At the rev-vdW-DF2 level, Ta(NH3)Br4 on N-terminated ε-TaN(10-11) (remark: some starts fell apart, so it may be short-lived) shows a minimum adsorbate–surface Ta–N distance of 2.05 Å, a shortest bond from adsorbate Ta to surface Ta of 2.81 Å, a minimum adsorbate–surface Br–Ta distance of 2.61 Å, a maximum Ta-Br bond length within the adsorbate of 2.93 Å, a d(Ta–N) in the adsorbate of 2.27 Å and a maximum N-H bond length within the adsorbate of 1.04 Å.